Computed values

At the r2SCAN+rVV10 level, CuPt₆Te(331) in Fm3̄m shows a surface energy of 1.30 J/m2. At the r2SCAN level, Fe₄As₅Se₃ in P1 shows a bulk modulus of 116 GPa. According to r2SCAN, the (121) surface of PrScS3 in Pnma has a surface energy of 0.74 J/m2. At the r2SCAN level, Fe₂Mn₂WTiSi₂ in I4̄2d shows a net moment of 0.00 μB/atom.